DFT results

Ni4BC [P4/mmm, No. 123], at the lattice parameters of Ag4BC
functional: HSE06
remark: doubtful: the run may have ended in a false, metastable or unconverged electronic or spin state
density of states within about 0.2 eV of the Fermi energy: 0.236 states/eV per atom

ZrCu2Si2 [I4/mmm, No. 139]
functional: PBEsol
bulk elastic modulus: 158 GPa

CoAl5 [P4/mmm]
functional: PBEsol
basal-plane resistivity scaling figure of merit (ρ0λ): 8.702 10⁻¹⁶ Ω m²
(ρλ)_c: 12.38 10⁻¹⁶ Ω m²
isotropic Poisson ratio (VRH): 0.287
longitudinal sound velocity vl (polycrystalline): 6.813 km s⁻¹
transverse elastic wave velocity in the polycrystal: 3.725 km s⁻¹
θD^el: 506.3 K

Pb2SeTe [C2/m, No. 12]
functional: GAM
V/N: 35.5 A^3/atom